Calculated properties

| Compound | Space group | System | Functional | Result |
|---|---|---|---|---|
| SrAu₂P₄ | No. 70 | - | r2SCAN | mean phonon frequency ⟨ω⟩ for Sr atoms 78 cm-1; mean phonon frequency ⟨ω⟩ for Au atoms 84 cm-1; mean phonon frequency ⟨ω⟩ for P atoms 298 cm-1 |
| alpha-PbO2-type ZnF₂ | - | hole-type charge carriers | r2SCAN + SOC | thermopower at 900 K for a doping level of 1e+18 cm⁻³ 940 μV/K; thermopower at 900 K for a doping level of 1e+19 cm⁻³ 742 μV/K; thermopower at 900 K for a doping level of 1e+20 cm⁻³ 543 μV/K; thermopower at 900 K for a doping level of 1e+21 cm⁻³ 344 μV/K |